First-principles data

* In2Ga2Sb3As in Pmm2, #25: PET-MAD-S 1.6 (machine-learned potential) isotropic shear modulus μ (Hill approximation) 25.43 GPa, polycrystalline Young's modulus (Hill) 64.76 GPa